Calculated properties

When the reaction cyclo[CH2CH2CH2CH2CH2]* → cyclo[CH2CH2CH2CH2CH]* + H* on Al/Co-terminated CoAl(110) is calculated with optB88-vdW//rev-vdW-DF2 (remark: not checked against measurements), the reaction energy for separately adsorbed reactants and products is 0.14 eV.
We ran harmonic transition-state theory on r2SCAN+rVV10//rev-vdW-DF2 on the reaction Ti(CH3C(CH3)O)* → Ti* + CH3C(CH3)O* on Si-terminated C49-TiSi2(021) (axes a < c < b) (remark: the same calculation in rev-vdW-DF2 missed its lab check on barriers; the surface itself rearranges; the saddle has no imaginary mode on a rigid slab) and found that its log10 k$_b$ (s⁻¹ per site, unit coverages) at 300 °C is 7.7.
We ran harmonic transition-state theory on RPBE//rev-vdW-DF2 on the surface step CH$_2$CH* + O* → C$_2$H$_2$* + OH* on the (10-15) face of ruthenium and found that its log₁₀(k$_1$/s⁻¹), forward step, per site with θ = 1 for each adsorbed reactant, T = 200 °C is -1.3, its log₁₀(k$_1$/s⁻¹), forward step, per site with θ = 1 for each adsorbed reactant, T = 300 °C is 1.2, its log₁₀(k$_1$/s⁻¹), forward step, per site with θ = 1 for each adsorbed reactant, T = 400 °C is 3.0 and its log10 k$_b$ (s⁻¹ per site, unit coverages) at 300 °C is -1.4.
We ran r2SCAN+rVV10//rev-vdW-DF2 on the surface reaction SiH$_3$Cl(a) → SiH$_3$(a) + Cl(a) on the Si termination of hexagonal MoSi$_2$(10-11) (remark: not checked against measurements) and found that its reaction energy for separately adsorbed reactants and products is -1.25 eV.
When the reaction Si-O + HF → Si-F + H-O of one molecule with one Si-O bond in carbon-doped oxide (SiCOH) with one CH3 per Si (amorphous Si$_{22}$C$_{22}$O$_{33}$H$_{66}$ model) (at one 1.63 Å bond in a bridge with Si–O–Si angle 135°, chosen for an energetically low product, nearest neighbours 3 O and 1 C for the attacked Si and 2 Si for the leaving O) is calculated with r2SCAN on r2SCAN+rVV10 geometries (remark: not checked against measurements; the glass is a bond-switching model), the energy of the molecular precursor state relative to the gas-phase molecule plus the empty glass is -0.12 eV.
We ran DFT (PBEsol) on the band of the symmetric N-H stretch of weakly hydrogen-bonded NH2 bonded to Al and Hf (one mode per cell) at the reacting site after the step N-H* + Hf(NEtMe)4 → N-Hf(NEtMe)3* + HNEtMe on NH$_2$/H-terminated AlN(10-10) (one NH$_2$ on each surface Al, one H on each surface N) (supercell cross-section 0.9 nm²) (remark: the product may have lower forms) and found that its vibrational frequency in the harmonic approximation is 3256 cm^-1.
When Ni on Rh's site in Rh in Fm-3m is calculated with DFT (PBEsol), the local magnetic moment on the solute atom is 0.0 μ_B and the change in total magnetic moment due to the defect is 0.0 μ_B.
When Si$_3$N$_4$ in P6$_3$/m, No. 176 (β-Si$_3$N$_4$ type, [2-1-10] tension, other stress components relaxed) is calculated with RPBE (remark: the same calculation in r2SCAN missed its lab check), the ideal tensile strength (ITS, first local maximum in true stress) is 51.9 GPa.
We ran ωB97M-V//ωB97X-D3(BJ) on the gas-phase dissociative ionization e⁻ + SiH2(iBu) → SiH2⁺ + iBu + 2 e⁻ (remark: not checked against measurements) and found that its thermochemical threshold at 0 K is 11.57 eV.
When the reaction Si-N + HF → Si-F + H-N of one molecule with one Si-N bond in non-crystalline SiBCN with 8 atom % H (represented by Si$_{28}$B$_{24}$N$_{54}$C$_8$H$_{10}$) (attack at the Si of one SiN4 unit, on a typical 1.74 Å bond whose leaving N is linked to 1 B and 2 Si at 116° and 121° to it) is calculated with r2SCAN+rVV10 (remark: this method missed its lab check on reaction energies; the glass is a bond-switching model; other bonds change too; this glass's gap and easiest reactions may be those of defects; the attacked bond doesn't fully break), the ΔE$_{rxn}$ (vs. free molecule + empty glass, negative = favourable) is -0.10 eV.
We ran r2SCAN meta-GGA on W on Ti's site in rutile TiO2 in P42/mnm (charge +2) (remark: such values missed their lab check) and found that its initial-state O 1s ΔBE referenced to the defect-free host (1 atom, distance to defect center 1.9 Å, algebraic minimum over 2 nonequivalent sites at that distance) is 0.30 eV, its mean O 1s BE shift vs. defect-free bulk in the initial-state approximation (4 atoms 1.9 Å from the defect centre, higher-valued of 2 groups at this distance) is 0.44 eV, its initial-state O 1s core-level binding energy shift relative to the pristine crystal for an atom 2.0 Å from the defect center is 0.22 eV, its initial-state O 1s core-level binding energy shift relative to the pristine crystal, averaged over 4 atoms at 3.5 Å from the defect center (lower value of 2 inequivalent site types at that distance) is -0.10 eV, its mean O 1s BE shift vs. defect-free bulk in the initial-state approximation (3 atoms 3.5 Å from the defect centre, higher-valued of 2 groups at this distance) is -0.05 eV and its initial-state E$_B$(defective) − E$_B$(pristine) for O 1s, averaged over 2 atoms 4.6 Å from the defect center is 0.13 eV.
When the gas-phase reaction BH2OCH(CH2N(CH3)2)(CH3) → BH2OCHCH2N(CH3)2 + CH3 is calculated with a collision-limit estimate on PBE0-D3(BJ) with Lindemann falloff (remark: not checked against measurements), the upper bound on the rate constant as log10(k/s⁻¹), 300 °C, 100 Pa N$_2$ is -11.0.
When a surface O atom (bonded to Hf, and to Ta of the adsorbate; accepting an H bond from O; 0.1 Å below the adsorbate-free surface's top heavy atom) beside intact adsorbed TaCl5 on amorphous HfO$_2$ bearing 6.7 OH groups per square nanometer (surface coverage 0.84 nm⁻²) is calculated with r2SCAN ΔSCF on r2SCAN+rVV10 geometries (remark: its lab check passed, but had no case like this; one small patch, and a learned potential made the glass; a bond of the surface opens), the O 1s XPS peak position on a binding-energy scale zeroed at the adsorbate-free surface's vacuum level and calibrated with one measured line is 535.02 eV, the O 1s CLS relative to the substrate component is 0.67 eV, the initial-state part of BE(O 1s) − BE(substrate O 1s) is 0.60 eV and the final-state contribution to the O 1s core-level shift relative to the substrate peak is 0.07 eV.
We ran ωB97M-V/SMD//B3LYP-D4 on the aqueous cleavage of the Si-Si bond of SiH-Si at a corner of a ten-atom cage cut from silicon and capped with H, as on a (111) face (a cluster model of silicon) by F⁻ (3 further explicit waters, etchant at 1 mol/L, an alternative to the lowest path found, associative path) (remark: this method missed its lab check; rough, as a constrained structure stands in for a saddle) and found that its Gibbs free energy barrier at 25 °C (largest rise from the reactants or any preceding minimum) is 108.4 kJ mol⁻¹.
We ran PBEsol on HSE06 geometries on the C-Ge pair (C$_{Si}$–Ge$_{Si}$) in alpha-quartz SiO$_2$ (charge +1, spin 1/2, about C1 symmetry, nucleus: C with 3 O at 1.27 to 1.28 Å, part of the defect, 2.48 Å from the atom with the most spin) and found that its isotropic ¹³C hyperfine coupling constant is -0.11 MHz, its axial component b of the carbon-13 hyperfine tensor (A∥ = a + 2b) is 0.90 MHz and its site spin magnetisation (Voronoi-cell integration) is -0.002 electrons.
When a S-for-O substitution (S$_{O}$) in corundum (Al$_2$O$_3$) (spin-polarized, total moment 0 μB at charge state +4 and 1 μB at charge state +3) is calculated with HSE06 hybrid DFT (remark: it has rearranged away from the named sites; one charge is never the lowest (negative U); an unsure charge correction; such energies were too low in their lab check), the E$_{em}$ for electron capture at q = +4 (vertical, if radiative) is 2.21 eV, the vertical optical transition energy for electron ionization at q = +3 is 7.24 eV, the vertical emission energy for radiative hole capture at charge state +3 is 0.88 eV and the vertical photoionization energy for hole emission from charge state +4 is 5.90 eV.